First-principles data

## regular N atom near the interface of nitrided SiO2 on the polar faces of 4H-SiC, 1.0 Å into the 4H-SiC from interface 2, the C face, (000-1), of 4H-SiC against nitrided SiO2, total charge +1, reaction: H in a bond of the channel → H on the interface's N
DFT (r2SCAN) results
remark: one path at one site in one model; the reactants have a lower arrangement; not checked against measurements
forward barrier: 0.47 eV
reaction energy (final less initial state): -0.30 eV

## O vacancy close to the Si(110)/SiO2 interface, 5.0 Å into the amorphous SiO2 from interface 1, total charge 0, reaction: Si-Si + a free H atom → Si• + H-Si, or a bridge of H
DFT (r2SCAN) results
remark: one path at one site in one model; not checked against measurements
forward barrier: 0.94 eV
reverse barrier: 2.43 eV
reaction energy (final less initial state): -1.49 eV

## O-vacancy defect near the interface of an amorphous HfO2 film on amorphous SiO2 (model #2), 2.6 Å into the amorphous HfO2 from interface 1, total charge 0, reaction: the O vacancy + H2 → 2 H on its cations
hybrid DFT (HSE06) results
remark: one path at one site in one model; not checked against measurements
forward barrier: 0.62 eV

## near-interface Ge dangling bond with three O back-bonds at GeO2/Ge(001), 3.7 Å into the amorphous GeO2 from interface 2, total charge 0, reaction: Ge• + HF → Ge-F + H
HISS results
remark: one path at one site in one model; the path isn't fully converged; not checked against measurements
forward barrier: 1.90 eV
reverse barrier: 0.83 eV

## near-interface Ga dangling bond with three As back-bonds at Al2O3/In0.5Ga0.5As(110), 1.2 Å into the In0.5Ga0.5As from interface 1, the upper (110) face of In0.5Ga0.5As against Al2O3, total charge -1, reaction: Ga-H + H in a bond of the channel → bare Ga + H2
HISS results
remark: one path at one site in one model; the bonds that change differ from those named; not checked against measurements
forward barrier: 1.05 eV

## a Si dangling bond (backed by three Si) near the interface of SiO2 on Si0.75Ge0.25(001) strained to Si, 0.8 Å into the Si0.75Ge0.25 from interface 2, total charge 0, reaction: Si-H + NH3 → Si-NH2 + H2
r2SCAN+rVV10 results
remark: one path at one site in one model; not checked against measurements
forward barrier: 1.03 eV
reverse barrier: 0.96 eV
reaction energy (final less initial state): 0.07 eV

## O vacancy near the amorphous ZrO2/amorphous Al2O3 interface, 1.9 Å into the amorphous Al2O3 from interface 1, total charge +2, reaction: H in the O vacancy + H on a nearby anion → the vacancy + H2
DFT (r2SCAN) results
remark: one path at one site in one model; an end point may not be fully relaxed; the reactants have a lower arrangement; not checked against measurements
forward barrier: 0.15 eV

## silicon dangling bond with two Si neighbors and one O neighbor, near the interface between Si(001) and HfSiO4, 0.6 Å into the Si from interface 2, the lower (001) face of Si against HfSiO4, total charge 0, reaction: Si-H + H′2 → Si-H′ + HH′
HISS results
remark: one path at one site in one model; the same calculation in HSE06 missed its lab check
forward barrier: 2.21 eV
reverse barrier: 2.20 eV
reaction energy (final less initial state): 0.01 eV

## O vacancy near the interface of a-SiO2 on ML MoS2, 3.2 Å into the amorphous SiO2 from interface 1, total charge 0, reaction: Si-Si + H2O → Si-OH + H-Si
HISS results
remark: one path at one site in one model; an end point may not be fully relaxed; may include a change elsewhere in the stack; the reactants have a lower arrangement; not checked against measurements
forward barrier: 1.21 eV
reaction energy (final less initial state): -1.43 eV

## near-interfacial As-centered dangling bond (back-bond atoms: 2 Ga) in Al2O3-covered, As-terminated GaAs(001), 0.7 Å into the GaAs from interface 1, the upper As-terminated (001) face of GaAs against Al2O3, total charge 0, reaction: among the atoms of As-H + H2O, a step that breaks As-H and O-H and forms As-As, Al-O and H-H
RPBE results
remark: one path at one site in one model; a more direct path may be much lower; not checked against measurements
forward barrier: 0.14 eV
reverse barrier: 0.93 eV